DFT results

| Formula | Case | Method | Aluminum-27 nuclear quadrupole coupling eQV_zz/h [MHz] | Local spin population from Voronoi analysis [electrons] |
|---|---|---|---|---|
| wurtzite aluminium nitride | Sb_N, charge -1, spin 1/2, about Cs symmetry, nucleus: Al with 4 N at 1.90 to 1.94 Å, 3.24 Å from the atom with the most spin | PBEsol on HSE06 geometries | 4.10 | 0.012 |